DFT results

| compound | symmetry | theory | remark | density of states within about 0.4 eV of the Fermi level [states/eV per atom] |
|---|---|---|---|---|
| Ti3Nb3C2N4 | P3m1 | LDA | doubtful | 0.361 |